Calculated properties

Task: estimate the r²SCAN result for the (100) surface of KAgSe [P4/nmm] (13.3 Å film).
Answer: electron affinity χ 2.73 eV